DFT results

According to DFT (r2SCAN), YGeS (I4/mmm) has a mean Bader charge on yttrium atoms of 1.90 e, a mean Bader charge on germanium atoms of -0.53 e and a mean Bader charge on sulfur atoms of -1.38 e.
According to DFT (r2SCAN), Sn₉Mg₂Ba₃ (Immm) has a mean Bader charge on barium atoms of 1.24 e, a mean Bader charge on magnesium atoms of 1.46 e and a mean Bader charge on tin atoms of -0.74 e.